Ni2Co3Ru5 in Amm2 (Amm2 order with 30% unlike pairs) was studied in MACE-MPA-0 (machine-learned potential), where its energy relative to the Amm2 order with 60% unlike pairs equals 10.72 meV/atom.